Calculated properties

At the LAK level, AuPdYMg (F-43m, cubic) shows a heat of formation of -0.73 eV per atom.
At the TPSS level, zinc blende titanium nitride shows a heat of formation of -1.44 eV per atom. In experiments on TiN (Fm-3m), the formation enthalpy is -334 kJ/mol, or -1.73 eV/atom.
According to PET-OMAD-S (machine-learned potential), Au2Hf (I4/mmm, tetragonal) has a heat of formation of -0.62 eV per atom.
At the HSE06 level, Ta2BaSe6 (P-31m, trigonal) shows a heat of formation of -1.11 eV per atom.